Simulation summary

formula	case	method	remark	P–Ge stretching force constant for the 2 nearest Ge neighbors [eV/Å²]	P–Ge bond-stretching force constant k (3rd–4th closest Ge atoms) [eV/Å²]	k_stretch(P–Ge) for the 5th–6th nearest Ge [eV/Å²]
α-germanium	P_i, q = -1	HSE06 hybrid DFT	rough, as its electronic state depends on the k-points; rough, as an atom is too loosely held to be harmonic	12.2	1.5	0.7